Simulation summary

Q: What does HSE06 on r2SCAN geometries give for an O atom (bonded to 2 In and 1 Ga; 2.98 Å from the defect) at an O vacancy (charge 0; the missing O was bonded to 1 In, 1 Ga and 1 Zn; nearest metals Zn at 1.5 Å, Ga at 1.7 Å, In at 2.5 Å, In at 3.1 Å and Ga at 3.4 Å) in amorphous In-Ga-Zn oxide (In:Ga:Zn = 3:2:1) (remark: such values missed their lab check; a learned potential made the glass)?
A: The C_Q(¹⁷O) is 5.03 MHz.

Task: estimate the ωB97M-V/SMD//B3LYP-D4 result for aqueous-phase scission of the silicon–germanium bond in SiH$_{3}$-GeH$_{3}$ (a molecular model for SiGe) by the NH$_{2}$O⁻ ion (3 further explicit waters, etchant at 1 mol/L, associative path) (remark: this method missed its lab check; ωB97M-V's barriers for Ge and SiGe are far above those from measured etch rates).
Answer: electronic part (gas phase) of the Gibbs activation barrier at 25 °C -22.4 kJ mol⁻¹, continuum solvation contribution to ΔG‡ at 25 °C 32.2 kJ mol⁻¹, ZPE contribution to ΔG‡ at 25 °C -9.0 kJ mol⁻¹, finite-temperature enthalpy correction to the Gibbs free energy barrier (without ZPVE) at 25 °C 3.2 kJ mol⁻¹ and activation entropy term −TΔS‡ at 25 °C 40.4 kJ mol⁻¹

Q: What does rev-vdW-DF2 with spin-orbit coupling give for a bilayer of GaSe-type Ga2SSe (Se-Ga-Ga-S from the bottom) on HfS2 in AbC AbbA stacking (sites lettered from the bottom, anions in capitals, strained to a common lattice) (remark: not checked against measurements)?
A: The valence band edge E$_{v}$ at the zone centre relative to the vacuum above the top surface is -6.208 eV, the VBM weight on layer 1 from the bottom is 1 %, the VBM weight on layer 2 from the bottom is 99 %, the E$_{CBM}$(M) − E$_{vac}$ (top side) is -5.515 eV, the CBM weight on layer 1 from the bottom is 99 % and the CBM weight on layer 2 from the bottom is 1 %.

Task: estimate the RPBE on r2SCAN geometries result for an P atom dissolved interstitially in amorphous NbN (relaxed from the largest voids, mean over sites) (remark: not checked against measurements; a learned potential made the glass; the glass settled further at some sites).
Answer: heat of solution relative to bulk P 0.88 eV

Q: What does r2SCAN ΔSCF on r2SCAN+rVV10 geometries give for a surface O atom (bonded to 4 La; 0.9 Å below the adsorbate-free surface's top heavy atom; one of 3 alike) beside reacted hexafluorobutadiene (split into 3 × F (on La) and C4F3 (on La and O)) on clean (0001) surface of hexagonal La$_{2}$O$_{3}$ (coverage 0.83 per nm²) (remark: its lab check passed, but had no case like this; the substrate's O line converged slowly; other products may be lower)?
A: The initial-state term of ΔE$_{B}$(O 1s) relative to the substrate line is -0.11 eV.

Q: What does DFT-r2SCAN give for a Zn atom (bonded to 4 O; 3.35 Å from the defect) at an O vacancy holding one H (charge -1; as H on metal; the missing O was bonded to 2 Ga and 1 Zn; nearest metals Zn at 1.8 Å, Ga at 1.9 Å, Ga at 2.1 Å, Zn at 2.7 Å and Ga at 3.4 Å) in amorphous Ga-Zn-O with Ga:Zn = 1:2 (remark: not checked against measurements; a learned potential made the glass; metals trap two of the electrons, and in HSE06 such forms are almost never as stable as charge +1; without the cell's charged background, about 0.2 eV higher per unit of positive charge; with the core hole its sign may differ)?
A: The initial-state Zn 1s core-level shift (CLS) from the mean Zn binding energy in the defect-free film is 0.04 eV and the initial-state Zn 1s core-level binding energy shift relative to the same atom in the defect-free structure is 0.02 eV.

Q: What does DFT-r2SCAN give for an O atom (neighbours In at 2.11 Å (which has 5 O), In at 2.16 Å (5 O), In at 2.19 Å (6 O), In at 2.31 Å (6 O); 2.42 Å from the defect) at an O vacancy (charge 0; the missing O was bonded to 4 In; nearest metals In at 2.0 Å, In at 2.0 Å, In at 2.5 Å, In at 2.6 Å and In at 3.3 Å) in amorphous In-Zn oxide (In:Zn = 2:1) (remark: not checked against measurements; a learned potential made the glass; it may ionize in a larger cell; includes a lasting rearrangement of the glass; with the core hole its sign may differ)?
A: The initial-state O 1s core-level shift (CLS) from the mean O binding energy in the defect-free film is 0.27 eV and the initial-state O 1s core-level binding energy shift relative to the same atom in the defect-free structure is 0.75 eV.

Task: estimate the PBEsol on rescaled r2SCAN geometries result for an unsupported (110) film with a thickness of 2.29 nm, made of platinum dialuminide (space group Fm$\bar{3}$m, no. 225) (11 atomic layers, 300 K, current along [1-10]) (remark: not checked against measurements).
Answer: ballistic conductance per unit width at E − E$_{F}$ = -0.2 eV 20.4 G₀/nm, ballistic conductance per unit width at E − E$_{F}$ = -0.1 eV 21.1 G₀/nm, ballistic conductance per unit width at E − E$_{F}$ = +0.1 eV 21.0 G₀/nm and ballistic conductance per unit width at E − E$_{F}$ = +0.2 eV 21.1 G₀/nm

Task: estimate the r2SCAN on HSE06 geometries result for the Al$_\text{Zr}$–C$_\text{O}$ center in monoclinic zirconia (space group P2$_{1}$/c, no. 14) (charge +2, spin 1/2, on the O site with 3 Zr at a mean 2.09 Å, about C1 symmetry, nucleus: Zr with 7 O at 2.08 to 2.30 Å, 3.21 Å from the atom with the most spin) (remark: the isotropic part lacks core polarization; in a test radical the isotropic part was over 25% off the all-electron value).
Answer: ⁹¹Zr anisotropic hyperfine coupling constant b (A∥ = a + 2b) -2.32 MHz

Task: estimate the DFT-HSE06 result for a vacant O site with 2 N occupying 2 adjacent O sites, near the amorphous SiO$_{2}$/amorphous InGaZnO$_{4}$ interface (0.7 Å into the amorphous InGaZnO4 from interface 2) (remark: one site in one model; a lower structure may be missing; its depth differs with its charge; not checked against measurements).
Answer: passivation energy relative to N$_{2}$ and O$_{2}$ molecular reservoirs (negative = exothermic), E$_{F}$ at midgap of amorphous InGaZnO$_{4}$ 9.55 eV

Q: What does r2SCAN ΔSCF on r2SCAN+rVV10 geometries give for a C atom (in a molecule with no bond to the surface; bonded to H, C and 2 Co) of intact adsorbed dicobalt hexacarbonyl tert-butylacetylene on hydroxylated α-Al2O3(0001), with 15.3 bridging OH per nm² (coverage 0.73 per nm²) (remark: its lab check passed, but had no case like this)?
A: The binding energy E$_{b}$ of the carbon 1s level with respect to the vacuum level of the surface without adsorbates (calibrated to one measured line) is 288.97 eV.

Q: What does B3LYP-D4/C-PCM give for the SiF$_{3}$-NHSi(NH$_{2}$)$_{3}$ cluster model of silicon nitride at the fourth transition state of its aqueous Si-N bond cleavage by HF$_{2}$⁻ (3 further explicit waters, etchant at 1 mol/L, associative path; at this point: Si-N breaks)?
A: The Si–N(leaving group) distance is 3.283 Å and the imaginary frequency (absolute value) is 82 cm⁻¹.

Q: What does r2SCAN+rVV10 give for the reaction Si-O + CH3OH → Si-OCH3 + H-O of one molecule with one Si-O bond in amorphous HfSiO4 (at one 1.62 Å bond picked for a low transition state, with the attacked Si bonded to 4 O, and the leaving O to 1 Si and 2 Hf at angles of 93° and 171° to the bond, at the transition state) (remark: a learned potential made the glass; other bonds change too; the highest of 2 saddles; the attacked bond doesn't fully break; a higher saddle may lie on the way)?
A: The Bader atomic charge Q of the attacked silicon centre is 3.24 e, the Bader charge q(O) of the leaving atom is -1.47 e, the partial charge (Bader) on the molecule's O is -1.23 e and the QTAIM charge of the transferred H atom is 0.66 e.

Q: What does DD-r2SCAN give for the La$_\text{Zr}$–P$_\text{Si}$ center in zirconium silicate (space group I4$_{1}$/amd, no. 141) (in its lowest form at each charge) (remark: not checked against measurements)?
A: The defect relaxation volume for q = 0 is 15.5 Å³, the rate of change of formation energy with (001) in-plane biaxial tensile strain at charge 0 is -357 meV/%, the minimum ∂E$_{form}$/∂ε over orientations, uniaxial tension along [100] with lateral relaxation, charge state 0 is -172 meV/% and the maximum ∂E$_{form}$/∂ε over orientations, uniaxial tension along [100] with lateral relaxation, charge state 0 is -168 meV/%.

Task: estimate the PBEsol ΔSCF on r2SCAN geometries result for a Hf atom (bonded to 5 O at 1.97 to 2.30 Å and 1 B at 2.58 Å; bonded to the added B; 2.6 Å into the monoclinic HfO2(001) from the electrode's outer plane) at interstitial B (0.6 Å outside the electrode's outer plane) in a stack of monoclinic HfO$_{2}$(001) sandwiched between Ti$_{3}$AlC(001) electrodes (remark: atoms' shifts narrowly missed their lab check; one small model of the interface; the stack's own moments are left out; a final state screened by an electron from the metal, up to 1 eV under the poorly screened one; the oxide's binding energies are probably too high).
Answer: Hf 4f binding energy relative to gas-phase HfF$_{4}$ (solid referenced to the Fermi level, gas to the vacuum level) -8.91 eV

Q: What does DFT-r2SCAN give for an O atom (of a hydroxyl; neighbours Ga at 1.88 Å (which has 5 O), Ga at 2.07 Å (5 O); H at 0.989 Å; 0.99 Å from the defect) at interstitial H (charge -1; as a hydroxyl; nearest metals Ga at 2.3 Å, Ga at 2.6 Å, Ga at 2.7 Å, Zn at 3.0 Å and Ga at 3.2 Å) in amorphous Ga-Zn-O with Ga:Zn = 5:1 (remark: such values missed their lab check; a learned potential made the glass; metals trap two of the electrons; includes a lasting rearrangement of the glass; the sign means little, as η is near 1)?
A: The C_Q(¹⁷O) is -4.66 MHz and the electric field gradient asymmetry parameter is 0.97.

Q: What does r2SCAN with semicore states give for an O atom (bonded to 2 In and 1 Ga at 1.84 to 2.18 Å) in amorphous In-Ga-O with In:Ga = 2:1 (defect-free, quenched sample 6) (remark: such values missed their lab check; a learned potential made the glass; the sign means little, as η is near 1)?
A: The C_Q(¹⁷O) is -3.92 MHz.

Q: What does DFT-PBEsol give for Ru transport along the Σ9 (221) symmetric [1$\bar{1}$0]-tilt grain boundary in face-centered cubic Ir (remark: the same calculation in r2SCAN missed its lab check)?
A: The migration energy of the Ru–vacancy pair on Ir sites along [1$\bar{1}$0] is 1.54 eV and the migration energy of the Ru–vacancy pair on Ir sites along [11$\bar{4}$] is 1.72 eV.

Q: What does rev-vdW-DF2 give for SiH$_{3}$Cl* → SiH$_{2}$Cl* + H* on Si-terminated NbSi$_{2}$(10$\bar{1}$2) with 13.7 Si/nm² preadsorbed (1.53 nm² cell) (remark: this method missed its lab check on clean surfaces' barriers; the layer has a lower arrangement that the search missed; it binds differently on the clean surface)?
A: The transition-state energy relative to that on the clean surface, both referenced to the gas phase is 1.09 eV.

Q: What does ωB97M-V/SMD//B3LYP-D4 give for Ga(OH)F(H$_{2}$O)-OGa(OH)$_{2}$(H$_{2}$O) + HF + H$_{3}$O⁺ (aq), TS3 of Ga-O cleavage, Ga$_{2}$O$_{3}$ cluster model (3 further explicit waters, etchant at 1 mol/L, its parts already together, a path on which the metal first binds the new group; at this point: Ga-O breaks)?
A: The q$_{IAO}$(central Ga) is 1.45 e and the IAO partial charge of the leaving oxygen atom is -0.68 e.

Q: What does RPBE//rev-vdW-DF2 give for SiH$_{3}$CH$_{3}$* → CH$_{3}$* + SiH$_{3}$* on Si-terminated NiSi$_{2}$(111) with 5.2 CH$_{2}$CHCH$_{2}$ nm⁻² preadsorbed (1.15 nm² cell) (remark: the surface itself rearranges; the layer has a lower arrangement that the search missed; the barrier may be too high, as the path starts above the reactants' lowest state; the layer rearranges into a higher form than its reference, and a lower one may exist; the search may have missed a lower arrangement of the layer; the reactant is unbound in this method, so this means little)?
A: The E$_{a}$ from the adsorbed reactant is 4.12 eV.

Q: What does r2SCAN+rVV10//rev-vdW-DF2 give for the reaction NiCp(NO)* → Ni(Cp)* + NO* on Al/Ni-terminated NiAl(110) precovered with 4.3 C2H5 per nm² (0.94 nm² cell) (remark: the same calculation in rev-vdW-DF2 missed its lab check on clean surfaces' barriers; the layer rearranges into a higher form than its reference, and a lower one may exist; the barrier may be too high, as the path starts above the reactants' lowest state)?
A: The E$_{a}$ from the adsorbed reactant is 0.94 eV.

Q: What does LAK with a full core hole on r2SCAN geometries give for an O atom (neighbours Zn at 2.03 Å (which has 4 O), In at 2.10 Å (5 O), Zn at 2.17 Å (5 O), In at 2.17 Å (6 O); 3.36 Å from the defect) at an O vacancy (charge 0; the missing O was bonded to 2 In and 2 Zn; nearest metals Zn at 1.4 Å, In at 1.8 Å, Zn at 1.9 Å, In at 2.5 Å and In at 3.5 Å) in amorphous In-Ga-Zn-O (In:Ga:Zn = 2:1:3) (remark: such values missed their lab check; a learned potential made the glass)?
A: The E$_{onset}$(with defect) − E$_{onset}$(without defect) for the same atom's O K-edge absorption is -0.41 eV and the ΔE$_{centroid}$ (O K-edge XAS, relative to the same atom without the defect) is 0.12 eV.

Q: What does r2SCAN ΔSCF on r2SCAN+rVV10 geometries give for an F atom (in a molecule with no bond to the surface; bonded to Cl) of intact adsorbed ClF3 on α-cristobalite SiO2(101) with 2.4 OSiMe3 and 2.4 OH per nm² (coverage 0.61 per nm²) (remark: its lab check passed, but had no case like this; one of several forms of this termination; at best metastable, as a reacted form is lower; less sure, as electrons probably drifted into a level that the hole pulls down; a charge-transfer final state, so the main line may lie higher)?
A: The binding energy E$_{b}$ of the fluorine 1s level with respect to the vacuum level of the surface without adsorbates (calibrated to one measured line) is 692.03 eV.